Computed values

| Formula | Space group | System | Functional | Remark | Work function [eV] |
|---|---|---|---|---|---|
| Pd₆Sb₂P | P6̄2m, No. 189 | (101̄0) slab, 18.0 Å film | DFT (r2SCAN) | - | 4.65 |
| RhCo₄Pt₃ | C2/m, No. 12 | (010) slab, 4.0 Å film | WC | - | 4.74 |
| TaV₂Ru | F4̄3m, No. 216 | (110) slab, 8.6 Å film | DFT (r2SCAN) | - | 4.65 |
| PtAl4Ge | - | (101) film, about 14 Å thick (on the ordered crystal's own axes), with Tl for the outermost Al | v2-sregTM | - | 3.89 |
| WPt₃Ni | - | film with its surfaces parallel to the (010) planes, about 14 Å thick (on the ordered crystal's own axes), with Au for the outermost Pt | DFT-PBEsol | - | 5.30 |
| Y₂ScZn | P4mm, No. 99 | (110) slab, 9.7 Å film | hybrid DFT (HSE06) | - | 3.06 |
| CsCl-type ScIr | - | (110) slab, 11.3 Å film | HISS | doubtful | 4.29 |
| Ca3PdCu | - | (010) film, about 8 Å thick (on the ordered crystal's own axes) | HSE03 | doubtful: this k-mesh is coarse for a metal | 2.94 |
| RhGaSe₃ | - | tin substitutional on gallium in a sheet, 1 in 4 | EV93 | - | 4.59 |
| SrCuBi | P6₃/mmc, No. 194 | (112̄0) slab, 6.9 Å film | GAM | - | 3.73 |
| BaIr₄In₆ | - | film with its surfaces parallel to the (001) planes, about 10 Å thick (on the ordered crystal's own axes), with Ga for the outermost In | optB88-vdW | - | 4.13 |
| YIrGe | Pnma, No. 62 | (110) slab, 5.4 Å film | optB88-vdW | - | 3.39 |
| RuRh₂Pd | P4/mmm, No. 123 | (110) slab, 3.8 Å film | hybrid DFT (HSE06) | - | 4.96 |
| CoCrP₂ | P2₁/m, No. 11 | (010) slab, 9.2 Å film | DFT-PBEsol | - | 4.79 |
| Fe₂Ir | C2/m, No. 12 | (110) slab, 5.3 Å film | DFT-PBEsol | - | 4.67 |
| La₆AuAg₂ | P3̄m1, No. 164 | (101̄1) slab, 8.5 Å film | hybrid DFT (HSE06) | - | 2.61 |
| PtNiZn3 | C2/c | (010) surface, 13.6 Å film | DFT-PBEsol | - | 3.86 |
| ScRu₂Bi | - | film with its surfaces parallel to the (110) planes, about 9 Å thick | WC | doubtful | 3.80 |
| La₂Pd₂Au₃ | C2/m, No. 12 | (001) slab, 20.1 Å film | SOGGA | - | 4.40 |
| PtNi₃Si₄ | P2₁/m, No. 11 | (001) slab, 11.3 Å film | r2SCAN+rVV10 | - | 4.66 |
| Ir₄CuAl₅ | P4/mmm, No. 123 | (110) slab, 4.2 Å film | DFT-PBEsol | - | 5.00 |
| HfSTe | - | bromine substitutional on sulfur in a sheet, 25% Br | WC | doubtful | 4.51 |
| Ir₂Co₃Ag | P3m1, No. 156 | (112̄0) slab, 6.6 Å film | hybrid DFT (HSE06) | - | 4.40 |
| Y₅PdIn₄ | P4/mmm, No. 123 | (110) slab, 9.9 Å film | HISS | - | 3.45 |